DFT results

[AMSET without the carriers' screening of phonons (r²SCAN's bands fitted to HSE06's, with spin-orbit coupling)] CsCu3O2 (space group P-3m1), temperature: 900, bands: hse06, carriers: electrons, doping: 19: AMSET-calculated electron mobility μe at 900 K = 3 cm2/V·s, second-best-axis μn at 900 K computed with AMSET = 3 cm2/V·s, Fröhlich scattering fraction for electrons in the impurity-free crystal at 900 K = 99 %, 1/τ_POP (electrons, pure crystal, 900 K) = 851.2 per ps, μe (n = 10¹⁹ cm⁻³, 900 K, AMSET) = 3 cm2/V·s, electrical conductivity at an electron concentration of 10¹⁹ cm⁻³ and 900 K (AMSET) = 4 S/cm
[AMSET without the carriers' screening of phonons (r²SCAN's bands fitted to HSE06's, with spin-orbit coupling)] Ba2HfTe4 (space group Pbam), temperature: 900, bands: hse06, carriers: electrons, doping: 19: AMSET-calculated electron mobility μe at 900 K = 5 cm2/V·s, second-best-axis μn at 900 K computed with AMSET = 1 cm2/V·s, Fröhlich scattering fraction for electrons in the impurity-free crystal at 900 K = 97 %, 1/τ_POP (electrons, pure crystal, 900 K) = 636.3 per ps, μe (n = 10¹⁹ cm⁻³, 900 K, AMSET) = 5 cm2/V·s, electrical conductivity at an electron concentration of 10¹⁹ cm⁻³ and 900 K (AMSET) = 8 S/cm
[AMSET without the carriers' screening of phonons (r²SCAN's bands fitted to HSE06's, with spin-orbit coupling)] AcAs (space group Fm-3m), temperature: 900, bands: hse06, carriers: electrons, doping: 19: AMSET-calculated electron mobility μe at 900 K = 44 cm2/V·s, second-best-axis μn at 900 K computed with AMSET = 44 cm2/V·s, Fröhlich scattering fraction for electrons in the impurity-free crystal at 900 K = 96 %, 1/τ_POP (electrons, pure crystal, 900 K) = 168.6 per ps, μe (n = 10¹⁹ cm⁻³, 900 K, AMSET) = 44 cm2/V·s, electrical conductivity at an electron concentration of 10¹⁹ cm⁻³ and 900 K (AMSET) = 141 S/cm
[AMSET without the carriers' screening of phonons (r²SCAN's bands fitted to HSE06's, with spin-orbit coupling)] Ag3Se4Ta (space group P-43m), temperature: 900, bands: hse06, carriers: electrons, doping: 19: AMSET-calculated electron mobility μe at 900 K = 5 cm2/V·s, second-best-axis μn at 900 K computed with AMSET = 5 cm2/V·s, Fröhlich scattering fraction for electrons in the impurity-free crystal at 900 K = 64 %, 1/τ_POP (electrons, pure crystal, 900 K) = 108.8 per ps, μe (n = 10¹⁹ cm⁻³, 900 K, AMSET) = 3 cm2/V·s, electrical conductivity at an electron concentration of 10¹⁹ cm⁻³ and 900 K (AMSET) = 6 S/cm